Hf2ZrSiO8 (I-42m, #121) was studied in DFT (PBEsol) (remark: without LO-TO splitting), where its highest optical phonon frequency at Γ equals 837 cm^-1.
hexagonal CsVCl3 (P63/mmc) was studied in HSE06 hybrid DFT (remark: not the ground state), where its computed E_g equals 3.3 eV.
rock-salt GaN (Fm-3m) (-3% biaxial strain in the (111) plane, other dimensions held) was studied in DFT (PBEsol), where its computed E_g equals 0.8 eV. In the lab, unstrained GaN (hexagonal, P63mc) shows a band gap of 3.36 eV (300 K).
CsAgTe (P63/mmc, #194) was studied in DFT (PBEsol), where its E_form equals -0.6 eV atom⁻¹.